Simulation summary

Cl_S substitution with a neighbouring V_S on the far side of free-standing 1L 2H-WS₂ by r2SCAN+rVV10 (remark: not checked against measurements) => binding energy (positive if they attract) (between neutral defects) 0.62 eV
C_Se substitution with a neighbouring V_Se on the far side of free-standing 1L 2H-WSe₂ by r2SCAN+rVV10 (remark: not checked against measurements) => binding energy (positive if they attract) (between neutral defects) 1.26 eV